Simulation summary

Crystal	Case	Theory	Remark	Isotropic C1̄3 hyperfine coupling of the atom with the largest spin density, charge state +1 [MHz]
C on Si's site near the interface of SiO2 on the polar faces of 4H-SiC	3.2 Å into the 4H-SiC from interface 1, the Si face, (0001), of 4H-SiC against SiO2, at a site bonded to 4 C	HSE06 hybrid DFT	one site in one model; this method missed its lab check	68.7